Simulation summary

Compound & Space group & System & Method & Remark & Result \\
\hline
barium calcium sulfide (Ba2CaS3) & #164 & n-type conduction & HSE06 with spin–orbit coupling & - & 300 K Seebeck coefficient when doped to 1e+18 carriers per cubic centimeter -500 uV/K; 300 K Seebeck coefficient when doped to 1e+19 carriers per cubic centimeter -304 uV/K; 300 K Seebeck coefficient when doped to 1e+20 carriers per cubic centimeter -128 uV/K; 300 K Seebeck coefficient when doped to 1e+21 carriers per cubic centimeter -31 uV/K \\
Ag3TaSe4 & P-43m & - & r²SCAN+rVV10 & - & Ag phonon band center 90 cm⁻¹; Ta phonon band center 148 cm⁻¹; Se phonon band center 160 cm⁻¹ \\
calcium zinc fluoride (Ca2ZnF6) & #14 & mobile holes (h⁺) & r²SCAN with spin–orbit coupling & The holes are so heavy that they may hop rather than move in bands, which the calculation assumes & 900 K Seebeck coefficient when doped to 1e+18 carriers per cubic centimeter 891 uV/K; 900 K Seebeck coefficient when doped to 1e+19 carriers per cubic centimeter 692 uV/K; 900 K Seebeck coefficient when doped to 1e+20 carriers per cubic centimeter 494 uV/K; 900 K Seebeck coefficient when doped to 1e+21 carriers per cubic centimeter 295 uV/K \\
copper indium zirconium sulfide (CuInZrS3) & #63 & - & r²SCAN with spin–orbit coupling & The undoped crystal's own electrons and holes change the coefficient by 10 μV/K or more up to 10¹⁸ per cm³ at 600 K and up to 10¹⁹ at 900 K, and the second set's often at heavier doping and lower temperature too. Those values hang on the gap, and on giving electrons and holes the same relaxation time. r2SCAN usually makes a gap too narrow. HSE06 gives these bands a gap of 1.14 eV & intrinsic S at T = 600 K (DOS scattering model) 344 uV/K; intrinsic S at T = 900 K (DOS scattering model) 199 uV/K \\
bismuth iron aluminum oxide (Bi2FeAlO6) & #146 & - & r²SCAN+U & - & F_vib(50 K) 60 meV/atom; F_vib(100 K) 58 meV/atom; F_vib(200 K) 47 meV/atom; F_vib(298 K) 28 meV/atom; F_vib(600 K) -66 meV/atom; F_vib(1000 K) -247 meV/atom \\
alpha-SrSiO3 & C2/c & O 1s core level, reference: IrO2, in space group 136 & r²SCAN & - & core-electron binding energy (CEBE) measured from the VB top 528.82 eV; core-level ΔE_b -1.18 eV; initial-state term of the binding energy shift ΔE_B -3.97 eV; screening contribution to ΔE_B 2.79 eV \\
strontium tin oxide (Sr4Sn4O11) & #1 & n-type conduction & r²SCAN with spin–orbit coupling & - & maximum power factor per unit relaxation time (PF/τ) at 300 K 14 ×10¹⁰ W/(m K² s); maximum power factor per unit relaxation time (PF/τ) at 600 K 31 ×10¹⁰ W/(m K² s); maximum power factor per unit relaxation time (PF/τ) at 900 K 39 ×10¹⁰ W/(m K² s) \\
CoPtO2 delafossite & - & Co 2p3/2 photoelectron line & r²SCAN+U & - & core-level binding energy referenced to the Fermi level 780.87 eV \\